Simulation summary

With scalar-relativistic Hartree-Fock, we obtain for an isolated pair of neutral Ga and Au atoms (lowest electronic state found, relative to the separate atoms) (remark: not checked against measurements) a potential energy of interaction with the atoms 1.4 Å apart of 32.19 eV, a potential energy of interaction with the atoms 1.5 Å apart of 20.04 eV, a potential energy of interaction with the atoms 1.6 Å apart of 12.21 eV, a potential energy of interaction with the atoms 1.8 Å apart of 3.882 eV, a potential energy of interaction with the atoms 2 Å apart of 0.432 eV and a potential energy of interaction with the atoms 2.2 Å apart of -0.917 eV. With LAK on r2SCAN geometries, we obtain for an O atom (bonded to 2 In; 3.81 Å from the defect) at an O vacancy (charge 0; the missing O was bonded to 3 In; nearest metals In at 1.8 Å, In at 2.0 Å, In at 2.0 Å, Ga at 3.2 Å and In at 3.6 Å) in amorphous In-Ga oxide (In:Ga = 1:1) (remark: such values missed their lab check; a learned potential made the glass) a nuclear quadrupole coupling constant C_Q of ¹⁷O of 5.29 MHz.